{"formula": "isolated AlN(0001) slab of 7 cation planes built from the P6_3mc wurtzite phase", "case": "2×2 cell, with 3 × (OH⁻ added on the positive face and H⁺ added on the negative face), doped with 1 Sc for Al per 33 Å² cell, dopants in the middle layers", "xc": "LDA on r2SCAN+rVV10 geometries", "remark": "not checked against measurements; sensitive to the arrangement of H; its sign can depend on which middle layer the dopants took", "doping-induced change in the vacuum level difference (positive polar surface minus negative polar surface) [eV]": -0.07}
{"formula": "β-Si₃N₄(0001) surface terminated with 6.0 NH₂ and 6.0 NH per nm²", "case": "band of the C-C stretch of CH3 bonded to C (mixed with the N-C stretch of CH2 bonded to C and N; Si-N stretch of NH bonded to Hf and Si; the lower in wavenumber of 2 such; 2 modes per cell) at the reacting site after the step N-H* + Hf(NEtMe)4 → N-Hf(NEtMe)3* + HNEtMe, 1.5 nm² cell", "xc": "PBEsol", "remark": "such values missed their lab check in r2SCAN+rVV10; the product may have lower forms", "intensity-weighted harmonic frequency ΣI_iω_i/ΣI_i [1/cm]": 862}
{"formula": "(0001)-oriented hexagonal La₂O₃ with a hydroxylated surface carrying 10.0 OH sites per nm²", "case": "surface O atom (bonded to 2 La, and to Zr of the adsorbate; 0.2 Å below the adsorbate-free surface's top heavy atom) beside the adsorbed product of the step O-Zr(NMe2)3* + H2O → O-Zr(NMe2)2(OH)* + HNMe2 (earlier: Zr(NMe2)4 binds at O-H and loses NMe2 as HNMe2), coverage 0.83 per nm²", "xc": "r2SCAN on r2SCAN+rVV10 geometries", "remark": "one of several forms of this termination; the surface is metastable, as it has a lower form; the product may have lower forms; a little less sure, as it converged slowly", "final-state Bader charge of O, including the core-hole charge [e]": -0.81}
{"formula": "amorphous Ga2O3", "case": "O atom (bonded to 3 Ga at 1.88 to 1.89 Å), defect-free, quenched sample 8", "xc": "r2SCAN with semicore states", "remark": "such values missed their lab check; a learned potential made the glass", "C_Q (e²qQ/h) of ¹⁷O [MHz]": 6.41}
{"formula": "bare anatase TiO2(101)", "case": "C atom (bonded to 2 F and C; one of 2 alike) of intact adsorbed hexafluorobutadiene, coverage 0.86 per nm²", "xc": "PBEsol ΔSCF on r2SCAN+rVV10 geometries", "remark": "not checked against measurements; at best metastable, as a reacted form is lower; less sure, as electrons probably drifted into a level that the hole pulls down", "C 1s binding energy shift relative to C bonded to 2 F and C in gas-phase C₄F₆ [eV]": -0.33}
{"formula": "Si(100)-(2×1):Br with one Br per dimer Si atom", "case": "one impact of a neutral 25 eV Ne atom, incident along the normal, aimed at a point 0.1 Å from the highest Si atom, on a line that passes 0.77 Å from Br 2.1 Å above the top and 0.10 Å from Si at the top, slab at 0 K, depths below the host's highest atom, negative above it", "xc": "r2SCAN molecular dynamics", "remark": "one trajectory, not a mean", "change in potential energy ΔU at t = 0.8 fs [eV]": 0.01, "change in potential energy ΔU at t = 5 fs [eV]": 0.11, "change in potential energy ΔU at t = 9.3 fs [eV]": 1.26, "change in potential energy ΔU at t = 13.8 fs [eV]": 8.47, "change in potential energy ΔU at t = 17.3 fs [eV]": 14.86, "change in potential energy ΔU at t = 21.1 fs [eV]": 8.76}
{"formula": "self-trapped holes (a peroxide at charge +2) in amorphous InGaZnO4 (cooled at 270 K/ps)", "case": "on atoms within a few Å of an O site at the top of the valence band, originally bonded to Zn at 1.94 Å, Zn at 1.99 Å, Zn at 2.00 Å, In at 2.22 Å", "xc": "HSE06 (relaxed in HSE06)", "remark": "a learned potential made the glass; not checked against measurements, and a related check on crystals missed; one site in one model; includes a lasting rearrangement of the glass", "(2+/1+) thermodynamic transition level below the conduction band edge [eV]": 1.04, "(1+/0) thermodynamic transition level below the conduction band edge [eV]": 1.59, "(2+/1+) thermodynamic transition level above the valence band edge [eV]": 1.60, "(1+/0) thermodynamic transition level above the valence band edge [eV]": 1.05}
{"formula": "bixbyite indium(III) oxide", "case": "interstitial nickel (Niᵢ) diffusion, path: the lowest for long-range travel, charge +2", "xc": "r2SCAN", "remark": "the supercell may bias an open shell's anisotropy; not checked against measurements", "Em(ΔV/V0 = -1.5%, hydrostatic strain) [eV]": 1.343, "Em(ΔV/V0 = +1.5%, hydrostatic strain) [eV]": 1.128, "minimum hopping barrier among orientations at ε_biaxial = -2% in the (001) plane [eV]": 1.289, "minimum hopping barrier among orientations at ε_biaxial = +2% in the (001) plane [eV]": 1.011, "diffusion barrier for the most favourable orientation under uniaxial [110] loading, strain -1% [eV]": 1.214, "diffusion barrier for the most favourable orientation under uniaxial [110] loading, strain +1% [eV]": 1.180}
{"formula": "gas-phase reaction Hf(N(CH3)2)3Cp + Si(NH2)4 → Hf(N(CH3)2)3(NH2) + Si(NH2)3(cyclo[CHCHCHCHCH])", "case": "second reactant: a molecular model of an amino group; surface modeled: silicon nitride", "xc": "PBE0-D3(BJ)//ωB97X-D3(BJ)", "remark": "not checked against measurements; the saddle lies below the separated products; another of the model's groups binds in the highest saddle, which may lie too low", "298 K activation enthalpy for the singlet channel measured from the separated-reactant asymptote [kJ/mol]": 69.6}
{"formula": "isolated Cu atom adsorbed on the basal plane of single-layer 1T-ZrS₂", "xc": "rev-vdW-DF2", "remark": "the same calculation in r2SCAN+rVV10 missed its lab check on barriers", "adatom migration barrier for hopping in the most favourable direction [eV]": 0.518}
{"formula": "interstitial O atom close to the interface of a-Al₂O₃ with bixbyite-type In₂O₃(001)", "case": "2.7 Å into the amorphous Al2O3 from interface 2, bonded to 1 Al + 1 In + 1 O at charge +2, bonded to 3 Al at charge -2", "xc": "HSE06", "remark": "one site in one model; not converged with the cell's size; its depth differs with its charge; this method missed its lab check", "+2/0 transition level above the VBM of bixbyite In₂O₃ [eV]": 1.29, "transition level below conduction band of bixbyite In2O3 (+2/0) [eV]": 1.31, "Et − Ev (+2/0), a-Al₂O₃ [eV]": 0.94, "E_CBM(a-Al₂O₃) − ε(+2/0) [eV]": 4.50}
{"formula": "zinc-blende GaAs", "sg": "F-43m", "case": "Pd on Ga's site, net spin 2 μB at charge +1 and 3 μB at charge 0", "xc": "r2SCAN", "remark": "the spin is unsure; such values missed their lab check", "spectral width of the emission at T = 0 K (e⁻ capture, initial q = +1) [eV]": 0.08}
{"formula": "α-cristobalite SiO2(101) with 4.9 single silanols per nm²", "case": "band of the Si-O stretch of O bonded to Mg and Si (the higher in wavenumber of 2 such; one mode per cell) at the reacting site before the step Mg-O-H* + HfCl4 → Mg-O-HfCl3* + HCl (earlier: MgCp2 binds at O-H and loses Cp as CpH, then H2O replaces the grafted group's Cp with OH, releasing CpH), 1.6 nm² cell", "xc": "rev-vdW-DF2", "remark": "such values missed their lab check in r2SCAN+rVV10; other bonds also changed, which the equation doesn't show", "band position (harmonic approximation) [1/cm]": 1071}
{"formula": "clean NiAl(110)", "case": "ordered monolayer of the sulfonic acid C8H18O3S (R-SO3H → RSO3* + ½ H2, R = octyl), 3.46 molecules per nm², 2 per cell", "xc": "r2SCAN+rVV10 on rev-vdW-DF2 geometries", "remark": "this kind of calculation missed its lab check; such changes were mostly too negative", "work function difference (coated minus uncoated) [eV]": -0.83}
{"formula": "SiH₃Cl adsorbed on the Cl-precovered (6.9 nm⁻²), Ni/Si-terminated NiSi(111) surface", "case": "1.16 nm² cell", "xc": "r2SCAN+rVV10//rev-vdW-DF2", "remark": "the same calculation in rev-vdW-DF2 missed its lab check on clean surfaces", "binding energy to the surface (negative if bound) [eV]": -0.34, "change in adsorption energy relative to the clean surface (positive = weaker binding) [eV]": 0.03}
{"formula": "elementary step AlH(CH₃)₂* → AlH(CH₃)* + CH₃* on Al₃Sc(111) (Al/Sc termination) precovered with 8.6 Br per nm²", "case": "1.16 nm² cell", "xc": "rev-vdW-DF2", "remark": "this method missed its lab check on clean surfaces' barriers; no saddle, and the path may rise further", "peak energy of the proposed reaction pathway with respect to the adsorbed reactant [eV]": 1.76, "maximum energy along the proposed reaction path, relative to the gas-phase reactant [eV]": 0.96}